## O dangling bond (backed by one Si) with added H near the interface of amorphous SiO2 on monolayer MoS2, 0.7 Å into the amorphous SiO2 from interface 2
HISS results
remark: one site in one model; includes a wider rearrangement of the stack; a lower structure may be missing; the same calculation in HSE06 missed its lab check
passivation reaction energy (negative if exothermic) exchanging atoms with H$_2$ molecules at a Fermi level at mid-gap of monolayer MoS$_2$: -2.61 eV

## polar orthorhombic (Pca21) ZrO2 with Ga on 6.25% of the cation sites and compensating vacancies on 1.56% of the O sites, clamped to the polar phase's (001) plane at +3% biaxial strain, in its own lowest orientation, one quasi-random Zr30Ga2O63 cell
r²SCAN+rVV10 results
remark: not checked against measurements
shortest cell edge in the pseudocubic setting: 4.961 Å
pseudocubic lattice parameter b$_{pc}$, with a$_{pc}$ ≤ b$_{pc}$ ≤ c$_{pc}$: 5.202 Å
longest pseudocubic lattice parameter: 5.419 Å

## NbC (Fm-3m), O migration by the interstitial mechanism, at rest O takes a site of C and pushes that atom out
r²SCAN+rVV10 on rescaled r²SCAN geometries results
remark: not checked against measurements; reaching this path from the most stable site may cost more
3D migration energy barrier E$_m$ without zero-point correction: 1.35 eV
migration energy E$_m$ for three-dimensional diffusion including r2SCAN ZPE: 1.36 eV

## zinc oxide (ZnO), cobalt on the zinc site, charge +1, 4 unpaired electrons, no free-carrier scattering, 1e20 defects/cm³
HSE06 (partly with r²SCAN force constants) + T-matrix and Boltzmann transport results
remark: the same calculation in r2SCAN missed its lab check on dopants that give free carriers; the defect's scattering is probably a little low; leaves out scattering by the defect's spin or reorientation; the change in the bonds probably reaches beyond the atoms calculated
lattice thermal conductivity perpendicular to the c axis at 300 K: 48.6 W/m·K
κ$_L$ ∥ c at 300 K: 50.2 W/m·K

## Al/Cu-terminated η2-CuAl(001) slab (axes b < c < a) with adsorbed C$_2$H$_5$, 1.23 nm² cell
rev-vdW-DF2 results
remark: not checked against measurements; the surface itself rearranges; at best metastable in rev-vdW-DF2; a forced packing, past saturation; may be far too high, as forms that rebuild the surface were set aside
mean formation energy per adsorbate at 9.7 per nm², against CH$_4$(g) and H$_2$(g): 1.82 eV

## chlorinated α-Al$_2$O$_3$(0001) with surface densities of 5.1 nm⁻² terminal Cl and 5.1 nm⁻² bridging OH, reaction O-H* + Ta(NMe2)5 → O-Ta(NMe2)4* + HNMe2 (first ligand exchange), 1.37 nm² cell
RPBE//r²SCAN+rVV10 results
remark: not checked against measurements; other bonds change too
reaction energy with both reactants and products at infinite separation: 1.38 eV
reaction energy excluding product desorption (separated reactants to adsorbed products): 1.49 eV
ΔE$_{des}$ of the gaseous product: -0.11 eV

## bare Al(111), B atom (in BH2; bonded to 2 H, and to 3 Al of the surface) of the adsorbed product of the step BH3 → BH2* + H*, coverage 0.91 per nm²
RPBE ΔSCF on r²SCAN+rVV10 geometries results
remark: not checked against measurements; the product may have lower forms
shift in B 1s core ionisation energy (binding energy plus adsorbate-free surface work function) relative to boron attached to 3 H in BH$_3$ gas: -6.44 eV

## amorphous Ta3N5, one N2 molecule, at one cell's lowest site, centred 1.84 Å from the nearest atom of the undisturbed glass, closest contact N to N 2.31 Å
r²SCAN+rVV10 results
remark: not checked against measurements; a learned potential made the glass; bonds of the glass change; for the intact gas, which may also react with the glass
ΔE$_{sol}$ (free gas → dissolved state, negative if exothermic): 1.19 eV
zero-point energy correction to the solution energy: 0.07 eV

## amorphous In-Ga mixed oxide with a molar In-to-Ga ratio of 1:2, O atom (neighbours Ga at 1.87 Å (which has 4 O), Ga at 1.89 Å (4 O), Ga at 1.93 Å (4 O); 1.67 Å from the defect) at an O vacancy (charge +2; the missing O was bonded to 1 In and 2 Ga; nearest metals Ga at 2.0 Å, Ga at 2.1 Å, In at 2.2 Å, Ga at 3.3 Å and Ga at 3.5 Å)
HSE06 on r²SCAN geometries results
remark: such values missed their lab check; a learned potential made the glass
¹⁷O quadrupolar coupling constant C_Q: 6.16 MHz
quadrupolar asymmetry parameter η$_Q$: 0.36

## (100)-oriented Si$_{0.5}$Ge$_{0.5}$ (2×1 surface reconstruction, termination of 1 Cl/dimer atom), one impact of a neutral 15 eV Ar atom, incident along the normal, aimed at a point 0.1 Å from the highest Si atom, on a line that passes 0.64 Å from Cl 1.9 Å above the top and 0.10 Å from Si at the top, slab at 0 K, depths below the host's highest atom, negative above it
r²SCAN molecular dynamics results
remark: one trajectory, not a mean
projectile KE after 1.3 fs: 15.01 eV
projectile KE after 8.9 fs: 14.94 eV
projectile KE after 16.6 fs: 14.06 eV
projectile KE after 25 fs: 8.95 eV
projectile KE after 29.2 fs: 5.13 eV
projectile KE after 40.7 fs: 2.16 eV

## argutite (germanium dioxide), rhodium on the germanium site, in its lowest form at each charge
r²SCAN results
remark: not checked against measurements
relaxation volume in charge state -1 with the Fermi level at the valence band maximum: 5.6 Å³
charge-state -1 relaxation volume, Fermi level pinned to the conduction band edge: -2.6 Å³
strain derivative of the defect formation energy, dE_f/dε, for biaxial tension in the (001) plane, q = -1, E$_F$ at the VBM: -70 meV/%
strain derivative of the defect formation energy under uniaxial tension along [100], charge state -1, Fermi level at the VBM: -19 meV/%

## rock salt Al0.67Sc0.33N with Zn on 2.08% of the cation sites and O on 2.08% of the anion sites, stress-free, one quasi-random Al31Sc16ZnN47O cell
PBEsol results
remark: not checked against measurements
lattice parameter a: 4.216 Å

## O vacancy near the interface between monoclinic HfO$_2$(001) and amorphous SiO$_2$, HfO$_2$ on top, 0.6 Å into the amorphous SiO2 from interface 1
r²SCAN results
remark: one site in one model; one charge is only metastable; the same calculation in HSE06 missed its lab check
(0/-1) charge transition level above the VBM of monoclinic HfO$_2$: 4.74 eV
(-1/-2) charge transition level above the VBM of monoclinic HfO$_2$: 5.08 eV

## Pd(111) surface carrying 1.3 adsorbed oxygen atoms per nm², with no termination before adsorption, 0.79 nm² cell
r²SCAN+rVV10 results
remark: its electronic state is in doubt; r2SCAN+rVV10's magnetism here may be an artefact
N$_{broken}$ (back bonds, per cell): 0

## unpassivated germanium (100) in the p(2×2) tilted-dimer structure, O atom (in CH3O; bonded to C, and to Ge of the surface) of the adsorbed product of the step MeOH → OMe* + H* (MeOH dissociates at a bond to H), coverage 0.78 per nm²
PBEsol ΔSCF on r²SCAN+rVV10 geometries results
remark: not checked against measurements; the product may have lower forms
O 1s CLS (ref. O bonded to H and C in MeOH gas): -3.31 eV

## gaseous SnH2(NHMe2), name: (dimethylamine)dihydridotin
binary-encounter-Bethe (BEB) theory on G0W0 levels//ωB97X-D3(BJ) results
remark: not checked against measurements
electron-impact ionisation rate coefficient for Maxwellian electrons at kT = 2 eV: 1.3e-15 m³/s
electron-impact ionisation rate coefficient for Maxwellian electrons at kT = 3 eV: 6.8e-15 m³/s
electron-impact ionisation rate coefficient for Maxwellian electrons at kT = 5 eV: 3.2e-14 m³/s
electron-impact ionisation rate coefficient for Maxwellian electrons at kT = 10 eV: 1.3e-13 m³/s